Simulation summary

formula & symmetry & method & electron mass (along b) [m_e] & electron mass (along c) [m_e] & electron mass (along a) [m_e] \\
\hline
K4IBr2Cl & Imma & r²SCAN+rVV10 & 0.39 & 0.39 & 0.40 \\